Simulation summary

With MACE-MPA-0 (machine-learned potential), we obtain for NiSc2Mg [P4/mmm, no. 123] a K0 of 60 GPa.

With HSE06 hybrid DFT, we obtain for ZnCa2SO6 [R-3, no. 148] a calculated direct band gap of 4.042 eV and a hole eff. mass (directional harmonic avg.) of 1.860 m₀.

With r2SCAN meta-GGA, we obtain for hexagonal WSi2 (uniaxial strain ε = +2% along [0001]) an a of 4.557 angstrom, a unit-cell parameter c of 6.744 angstrom, a density ρ of 9.857 g/cm^3, a nearest-neighbor distance averaged over all atoms of 2.594 angstrom, a shortest W–neighbor distance in the first coordination shell of 2.610 angstrom and a longest center-to-vertex distance in the W coordination polyhedron of 2.654 angstrom. When unstrained WSi2 (CrSi2 type (C40), P6222) is measured, the density is 10.12 g/cm³ (X-ray density). When unstrained WSi2 (hexagonal, P6222) is measured, a = 4.614, c = 6.414 Å.

Calculations on Mo2PbBaO8 [I-4, no. 82] with GGA-PBEsol yield a calculated bandgap of 3.12 eV.

With r2SCAN meta-GGA, we obtain for BeHgGeSe4 [I-4] a hole eff. mass (directional harmonic avg.) of 0.278 m₀, a Hill-averaged shear modulus GH of 23.62 GPa, an isotropic Young's modulus in the Voigt–Reuss–Hill (VRH) scheme of 60.16 GPa, an elastic constant C11 of 64.74 GPa and an elastic constant C12 of 29.00 GPa.

Calculations on CoTi2Sb [P2_1/m, no. 11] with HSE06 hybrid DFT yield a formation energy from the elements of -0.32 eV atom⁻¹.

Calculations on Ga8IrCu3 [Pm-3m, no. 221] with GGA-PBEsol yield a lowest zone-centre optic mode frequency (negative when imaginary) of 83.70 cm^-1.

Calculations on Fe5B2Si [I4/mcm] (at 12 GPa) with BEEF-vdW yield an average DOS within approximately ±0.4 eV of the Fermi level of 0.878 states/eV per atom, a spin polarization around the Fermi energy of -41.85 % and a largest atomic spin magnetic moment of 1.843 Bohr magnetons.

Calculations on CsTmTe2 [R-3m, no. 166] with MACE-MPA-0 (machine-learned potential) yield a Hill-averaged shear modulus GH of 14.38 GPa, an isotropic Young's modulus in the Voigt–Reuss–Hill (VRH) scheme of 36.24 GPa, an elastic constant C11 of 45.34 GPa, an elastic constant C12 of 11.81 GPa, an elastic constant C13 of 15.33 GPa and an elastic constant C33 of 52.29 GPa.

With GGA-PBEsol, we obtain for Ni2GeO4 [Fd-3m, no. 227] (at 5 GPa) a volume of 9.6 Å^3/atom.

Calculations on Te2SeSO8 [Cm] (-2.4% uniaxial strain along [100]) with GGA-PBEsol (remark: doubtful) yield a hole eff. mass (directional harmonic avg.) of 2.609 m₀.

Calculations on TaHf2S5Te [P3m1, no. 156] with rVV10 yield a volume of 23.0 Å^3/atom.

With r2SCAN meta-GGA, we obtain for Cr2VScO6 [R3, no. 146] (remark: not the ground state) a magnetic moment of 0.80 μB per atom.

With PBEsol0, we obtain for Pb2CdMgCs4 [C2/m, no. 12] a calculated bandgap of 1.02 eV.

Calculations on IrMn5 [Cmmm, no. 65] with MACE-MPA-0 (machine-learned potential) yield a Hill-averaged shear modulus GH of 96.58 GPa, an isotropic Young's modulus in the Voigt–Reuss–Hill (VRH) scheme of 239.2 GPa, a Hill-averaged Poisson ratio of 0.238, a longitudinal wave velocity of the polycrystalline aggregate of 5.093 km s⁻¹, a shear sound speed (polycrystalline) of 2.985 km s⁻¹ and a Debye temperature from elastic constants of 431.3 K.

With GGA-PBEsol, we obtain for Ti5B6 [Cmmm, no. 65] a volume of 9.8 Å^3/atom.